Q: What does r²SCAN+rVV10//rev-vdW-DF2 give for the carbon-depositing step CCCHCHCC* → CCHCHCC* + C* on the (100) face of rhodium (remark: the same calculation in rev-vdW-DF2 missed its lab check)?
A: The intrinsic activation energy of the surface step, from the adsorbed reactant is 1.41 eV.

Task: estimate the rev-vdW-DF2 result for the reaction Ru(EtCp)(dmpd)* → Ru(EtCp)* + dmpd* on Ru(0001) precovered with 7.5 CO per nm² (1.59 nm² cell, dmpd: 2,4-dimethylpentadienyl) (remark: this method missed its lab check on clean surfaces' barriers; the barrier may be too high, as the path starts above the reactants' lowest state; DFT didn't follow the whole path).
Answer: intrinsic activation energy of the surface step, from the adsorbed reactant 1.71 eV